First-principles data

gaseous SnF4, name: tin tetrafluoride by binary-encounter-Bethe (BEB) theory on Hartree-Fock orbitals with an ωB97M-V threshold (remark: not checked against measurements) => total ionization cross section at an incident electron energy of 500 eV 4.05 Å², total ionization cross section at an incident electron energy of 1000 eV 2.59 Å²
gaseous PF5, name: phosphorus pentafluoride by binary-encounter-Bethe (BEB) theory on Hartree-Fock orbitals with an ωB97M-V threshold (remark: not checked against measurements; its ionization threshold is unsure) => total ionization cross section at an incident electron energy of 500 eV 4.39 Å², total ionization cross section at an incident electron energy of 1000 eV 2.84 Å²